Simulation summary

ordered RuSi0.125Ge0.875 (R3, No. 146) | optB86b-vdW (remark: doubtful: it includes the strain energy of another functional's geometry) | alloy formation enthalpy from the P213 parent compounds RuSi and RuGe: 5.960 meV atom⁻¹